[r2SCAN+U+rVV10] Bi2CuCoO6 (Cm): volume = 12.0 Å³/atom
[r2SCAN+rVV10] Hg4InAsSe4 (R3m): volume = 28.8 Å³/atom